DFT results

With PBEsol, we obtain for the RuNiAl₂(110) surface [P4/mmm] (6.3 Å film) a surface energy σ of 2.18 J/m2. With r2SCAN+D4, we obtain for a neutral missing Se atom (site 2 of 3) in dibismuth triselenide (Bi₂Se₃) [Pnma] (40-atom cell, Bi-rich) (remark: doubtful: it includes the strain energy of another functional's geometry) a ΔE_f of 1.06 eV. With GFN1-xTB (tight binding), we obtain for ordered W₀.₅Mo₀.₅SSe [P6̄m2] (remark: doubtful: it relaxed to a cell whose proportions differ from the given one's by over 8%) a volume per atom of 18.2 Å^3/atom. Calculations on the D022-TiGa₃(100) surface (5.7 Å film) with SCAN yield a N(E) within ~0.2 eV of E_F of 0.802 states/eV per atom. With PBEsol, we obtain for the C14 Laves phase NbFe₂(101̄0) surface [P6₃/mmc] (8.1 Å film) an average nearest-neighbor distance ⟨d_NN⟩ of 2.441 angstrom and a minimum interatomic distance of 2.258 angstrom. Calculations on TiVO₄ [Pc] with HSEsol yield a max. atomic spin moment m_s of 0.784 Bohr magnetons. With PBE, we obtain for the ordered Sn₀.₅Ge₀.₅Te(112̄0) surface [R3m] (10.7 Å film) (remark: doubtful: it includes the strain energy of another functional's geometry) a surface energy σ of 0.25 J/m2. With r²SCAN, we obtain for fluorite-type PtGa2 [Fm-3m] (remark: doubtful) a N(E) within ~0.4 eV of E_F of 0.320 states/eV per atom. As measured, Cu2O (Pn-3m) has a band gap of 2.1 eV (298 K). Calculations on cuprite (red copper oxide) with HSE06 yield a computed electronic band gap of 1.96 eV. With r²SCAN, we obtain for the CoCrSi₂(001) surface [P2₁] (4.5 Å film) (remark: doubtful: it includes the strain energy of another functional's geometry) a surface energy σ of 1.90 J/m2. With PBE, we obtain for a neutral missing La atom in LaPdGa₃ [I4̄m2] (25-atom cell) a N(E) within ~0.4 eV of E_F of 0.458 states/eV per atom. Calculations on the 3C-carborundum(110) surface [F4̄3m] (9.3 Å film, hydrogen-capped) with LDA yield an electron affinity of 3.28 eV.